First-principles data

We ran RPBE on C diffusion along the Σ7 (21-30)[0001] symmetric tilt grain boundary in hcp Ru (remark: the same calculation in r2SCAN missed its lab check) and found that its energy difference between substitutional C and the most stable state of C there is 0.77 eV and its E(C_i) − E(most stable C state there) is 0.00 eV.
When diffusion of C along the Σ11 (332)[11̄0] symmetric tilt GB in fcc Cu is calculated with RPBE (remark: the same calculation in r2SCAN missed its lab check), the energy difference between substitutional C and the most stable state of C there is 0.79 eV and the E(C_i) − E(most stable C state there) is 0.00 eV.